DFT results

rev-vdW-DF2 gives an ordered monolayer of the thiol C11H22S (R-SH → RS* + ½ H2, R = undec-10-enyl) on bare W(110) surface (4.72 molecules per nm², 1 per cell) (remark: this kind of calculation missed its lab check; such changes were mostly too negative) a ΔΦ of -1.89 eV.